Computed values

## Sn15RuTe16 [R3m]
r2SCAN+rVV10 results
bulk modulus: 40 GPa

## tetragonal La2Ni4GeSb3 [P4mm], (111) facet, spin polarization neglected
DFT-r2SCAN results
specific surface energy: 0.95 J/m^2